RhSi(010) slab (P2_1/c, monoclinic), thickness t = 4.6 Å; PET-OMAD-S (machine-learned potential); specific surface energy: 1.8 J m⁻²
hcp Cd(10-10) slab, thickness t = 12.7 Å; RPBE+D3 (remark: doubtful: it includes the strain energy of another functional's geometry); specific surface energy: 0.5 J m⁻² [experimental value: Cd (phase not stated): mean surface energy = 0.675 J/m² (563 to 573 K)]
NbTiO4 (Cmmm, orthorhombic); PBEsol; N(E) within ~0.2 eV of E_F: 0.573 states/eV per atom
NaY2ScS4(010) slab (C2/m, monoclinic), thickness t = 9.7 Å; PBE; N(E) within ~0.2 eV of E_F: 0.438 states/eV per atom
Nb2CN(11-20) slab (P-6m2, hexagonal), thickness t = 7.4 Å; PBEsol; N(E) within ~0.2 eV of E_F: 0.719 states/eV per atom
Mn2AlB2 MAB phase (Cmmm), Ni substituting for Mn, 1 in 10; PBE; a: 2.903 Å; b-axis lattice constant: 11.07 Å; lattice parameter c: 2.830 Å; mean dopant–neighbour distance over the 6 closest atoms: 2.149 Å; atomic volume change ΔΩ/Ω_0: 0.342 %
CSiO4 (C222_1, orthorhombic); HSE06@PBE; calculated band gap E_g: 8.4 eV
ordered MnGa0.5Al0.5 (Pmmm, orthorhombic); PBE; electronic density of states at the Fermi level N(E_F): 0.508 states/eV per atom; degree of spin polarisation around E_F: -35.12 %; polycrystalline shear modulus in the Voigt-Reuss-Hill approximation: 76.38 GPa; VRH-averaged elastic modulus E: 191.9 GPa; maximum local spin moment: 2.436 μB
Li2CuO2(010) slab (Immm, orthorhombic), thickness t = 5.6 Å; PBE; average nearest-neighbor distance: 1.907 Å; geometric slab thickness excluding atomic radii: 3.850 Å; minimum interatomic distance: 1.853 Å
GaAlNAs (P3m1, trigonal), C on the N site (CN), C doping level: 25%; PBE+D3(BJ) (remark: doubtful); N(E) within ~0.4 eV of E_F: 0.135 states/eV per atom
InGa2Al3AsP5 (Cm, monoclinic); PBEsol; ρ: 3.637 g/cm3; average nearest-neighbor distance: 2.382 Å; a: 14.60 Å; b-axis lattice constant: 3.925 Å; lattice parameter c: 9.352 Å; lattice parameter β (conventional cell): 105.7 deg
TiGaO3 (R3c, rhombohedral); PBE (remark: doubtful: it includes the strain energy of another functional's geometry); formation energy: -2.2 eV per atom
Si2CGe (Pmn2_1, orthorhombic); PBEsol; atomic volume: 15 A^3/atom
W2Se3S (Cm), sheet, 1 layer; LDA; EA: 3.9 eV
PtPdNi2 (Pmmm, orthorhombic); PBE; a: 2.715 Å; b-axis lattice constant: 3.624 Å; lattice parameter c: 5.423 Å; ρ: 13.04 g/cm3; average nearest-neighbor distance: 2.633 Å; minimum interatomic distance: 2.627 Å
SnSi2CGe2(11-20) slab (P3m1, trigonal), thickness t = 5.6 Å; LDA; average nearest-neighbor distance: 2.166 Å; geometric slab thickness excluding atomic radii: 4.759 Å; minimum interatomic distance: 1.773 Å
PtCdPb(100) slab (P4/nmm, tetragonal), thickness t = 14.2 Å; PW91; work function φ: 4.1 eV
ordered AlP0.6Sb0.4 (I-4m2, tetragonal); PBEsol (remark: without LO-TO splitting); ω_max(Γ): 425 cm⁻¹
Sc2GaAlO6 (R3); SevenNet-0 (machine-learned potential); atomic volume: 11 A^3/atom
ferroelectric LiTaO3 (R3c), (11-20) surface, 5.2 Å film; PBE; ionisation energy: 6.3 eV
L12 TaCo3 (Pm-3m), (111) surface, 8.3 Å film; PBE (remark: doubtful: it includes the strain energy of another functional's geometry); specific surface energy: 2.8 J m⁻²
Ti2W3CN4 (P3m1, trigonal); r²SCAN; N(E) within ~0.4 eV of E_F: 0.363 states/eV per atom
RuRh (C2), (100) surface, 12.6 Å film; LDA; work function φ: 5.1 eV
B2NP(11-20) slab (R3m, rhombohedral), thickness t = 7.2 Å; PBEsol; EA: 4.9 eV